Formula	Symmetry	System	Functional	Remark	Result
ordered Ga0.2Al0.8Sb(11-20) surface	R3m	4.3 Å thick film	r²SCAN	-	average distance from each atom to its closest neighbor 2.610 angstrom; slab thickness d between the centres of the outermost atoms 2.732 angstrom; separation of the closest pair of atoms 2.601 angstrom
beta-Li3PO4	-	point defect S_O (site 2 of 3), 1/16 substitution	r²SCAN	-	ΔE_sub 4.02 eV
Pd3Pt3Ga2	Fmmm	-	GGA-PBE	doubtful	N(E) within ~0.4 eV of E_F 0.725 states/eV per atom
β-BeO(001) surface	-	4.0 Å thick film	PBE+D3	-	E_vac − E_VBM 6.68 eV
ordered AlTe0.5Se0.5	-	nanosheet	LAK	doubtful	electron affinity (EA) 3.41 eV
ordered Sn0.5Ge0.25Si0.25	P3m1	-	GGA-PBE	-	N(E) within ~0.4 eV of E_F 0.149 states/eV per atom
SnSb2Te4	R-3m	nanosheet, 1 ML	LAK	doubtful: it includes the strain energy of another functional's geometry	E_f -0.05 eV/atom
MoTeSe	-	nanosheet	revPBE	-	work function Φ 4.53 eV